Au4Ag3Al [P4/mmm], neutral Al-on-Au antisite (12-fold site), 32-atom cell; r²SCAN; average outward displacement of the defect's nearest neighbors -0.026 angstrom; largest host-atom relaxation distance 0.043 angstrom
La8Sn5P [I-4], neutral La vacancy (9-fold site), 28-atom cell; r²SCAN; average outward displacement of the defect's nearest neighbors -0.024 angstrom; largest host-atom relaxation distance 0.478 angstrom
RuGaF6 [R-3], neutral F vacancy, 32-atom cell; r²SCAN; average outward displacement of the defect's nearest neighbors 0.055 angstrom; largest host-atom relaxation distance 0.293 angstrom
SnGe4S2Te3 [Cm], neutral S-on-Ge antisite (site 1 of 4), 30-atom cell; PBEsol; average outward displacement of the defect's nearest neighbors 0.042 angstrom; largest host-atom relaxation distance 0.267 angstrom